DFT results

| Formula | Space group | Functional | Result |
|---|---|---|---|
| HgSnSeTe | #186 | rev-vdW-DF2 | median energy of the optical transitions 2.600 eV |
| NbMn8Ru3 | P3m1 | r2SCAN-L | density of states within about 0.4 eV of the Fermi level 1.143 states/eV per atom |